First-principles data

DFT (r2SCAN) predicts that the (111) surface of Ni6Pt10B in I4/mmm (slab: large) has a H2O adsorption energy (r2SCAN) of -0.78 eV, a NH3 adsorption energy (r2SCAN) of -1.47 eV and a r2SCAN adsorption energy difference (H2O minus NH3) of 0.70 eV.